When VSiGe (space group P3112) is calculated with PBEsol+SOC, the electronic density of states near the Fermi level (within about 0.2 eV) is 0.610 states/eV per atom.

When zirconium tin platinum sulfide (ZrSn₂PtS₈) (space group P3m1, #156) (+3% uniaxial strain along [1-100]) is calculated with r2SCAN+rVV10, the average lateral strain is -0.857 %.

We ran PBEsol on calcium titanium hydride (CaTiH₅) (space group Imma, #74) and found that its magnetic moment per atom is 0.11 μ_B/atom.

When manganese hafnium fluoride (MnHfF₆) (space group Fm3̄m, #225) (spins parallel) is calculated with r2SCAN0, the magnetic moment per atom is 0.62 μ_B/atom.

When Au₄Ag₅ intermetallic (space group I4/mmm, #139) is calculated with EAM (force field), the G_VRH is 32.66 GPa, the VRH Young's modulus is 89.95 GPa, the C11 is 173.1 GPa, the C12 is 77.71 GPa, the C13 is 111.4 GPa and the C33 is 150.0 GPa.

We ran PBEsol on V₈CrMo₃ intermetallic (space group C2/m, #12) (+1.5% biaxial strain in the (100) plane) and found that its calculated E_gap is 0.00 eV.

When HS₂V (space group R3m, #160) is calculated with EV93, the directionally averaged hole effective mass (harmonic mean) is 3.164 m₀.

When Hf3In5 (space group Pmmm) is calculated with HSE06, the electronic density of states near the Fermi level (within about 0.2 eV) is 0.340 states/eV per atom.

When MgCuNiIn intermetallic (space group F4̄3m, #216) is calculated with r²SCAN, the V/N is 14.9 Å³ per atom.

We ran MACE-MPA-0 (machine-learned potential) on VMo5Sn2 (space group P-4m2) and found that its V/N is 16.5 Å³ per atom.

When titanium hafnium vanadium nitride (Ti₂HfVN₄) (space group R3m, #160) is calculated with PBEsol, the ΔHf is -1.73 eV/atom.

We ran r²SCAN on Cd4Mg3S6Se (space group R3m) and found that its directionally averaged hole effective mass (harmonic mean) is 0.575 m₀.

When TaMnCoAl intermetallic (space group F4̄3m, #216) is calculated with PET-OMat-S+D3(BJ) (machine-learned potential), the V/N is 12.7 Å³ per atom.

When Ca4Ni4Pb (space group C2/m) is calculated with optB88-vdW (remark: doubtful: it includes the strain energy of another functional's geometry), the ΔHf is -0.29 eV/atom.

When niobium vanadium oxide (Nb₃VO₁₀) (space group Pm, #6) is calculated with HISS, the calculated min. direct gap is 4.188 eV and the directionally averaged hole effective mass (harmonic mean) is 1.981 m₀.

When Cd3Mg2SSe4 (space group R3m) is calculated with HSE06, the calculated min. direct gap is 1.990 eV.

We ran PBEsol on tantalum nitride (Ta₄N₅) (space group I4/m, #87) (-1% biaxial strain in the (100) plane) and found that its V/N is 10.9 Å³ per atom.

When calcium osmium iron oxide (CaOsFeO₆) (space group P3̄1m, #162) (on the lattice of BaOsFeO6) is calculated with r²SCAN, the calculated E_gap is 0.00 eV.

When CrCoPt₂ intermetallic (space group P4/mmm, #123) is calculated with r²SCAN (remark: doubtful), the ⟨vF⟩ is 2.788 10⁵ m/s.

We ran OFR2 on AgAsI₆Li₂ (space group R3̄, #148) and found that its directionally averaged hole effective mass (harmonic mean) is 0.564 m₀.

When Fe3Si4 (space group C2/m) (spins alternating (010) planes) is calculated with LDA (remark: doubtful: it includes the strain energy of another functional's geometry), the relative energy vs. the run started from ferromagnetic order is 1.38 meV per Fe atom.

We ran HSE06 on Ti₈CuPdZn₂ intermetallic (space group I4/mmm, #139) and found that its electronic density of states near the Fermi level (within about 0.4 eV) is 0.458 states/eV per atom.

We ran HISS on CH₃N₃O₂Se (space group P1̄, #2) (-0.8% biaxial strain in the (010) plane) and found that its calculated min. direct gap is 5.892 eV.

We ran PBEsol on thulium lead boride (Tm₃PbB) (space group Pm3̄m, #221) and found that its calculated E_gap is 0.00 eV.

We ran SevenNet-l3i5 (machine-learned potential) on rubidium rhenium fluoride (RbReF₆) (space group R3̄m, #166) (remark: without LO-TO splitting) and found that its highest phonon wavenumber at q = 0 (without LO–TO splitting) is 636 cm⁻¹.

When C₁₆H₆S₆ (space group C2/c, #15) (at 6 GPa) is calculated with EV93, the me* is 2.31 m₀.

When BrC₆Cl₄NO (space group P2₁, #4) is calculated with HSE06+D3(BJ) (remark: doubtful), the me* is 8.58 m₀.

We ran rMS-RPBEl on titanium vanadium carbide (TiV₃C₃) (space group R3m, #160) (remark: doubtful: it includes the strain energy of another functional's geometry) and found that its ΔHf is -0.53 eV/atom.

When titanium ruthenium oxide (TiRuO₄) (space group C2/m, #12) is calculated with SevenNet-0 (machine-learned potential) (remark: without LO-TO splitting), the highest phonon wavenumber at q = 0 (without LO–TO splitting) is 795 cm⁻¹.

We ran PBEsol on NiAs-type ScTe (space group P63/mmc) (-1% biaxial strain in the (10-10) plane) and found that its electronic density of states near the Fermi level (within about 0.2 eV) is 0.777 states/eV per atom, its strain energy per atom is 2.044 meV atom⁻¹ and its average in-plane stress (σxx + σyy)/2 (tensile > 0) is -1.256 GPa.

When Ga₃InP₂Sb₂ (space group Cmm2, #35) (+3% uniaxial strain along [100]) is calculated with HSE06, the calculated E_gap is 0.58 eV.

When C₁₀H₆Ga₂F₄N₄ (space group C2/m, #12) is calculated with mTASK, the calculated min. direct gap is 4.965 eV.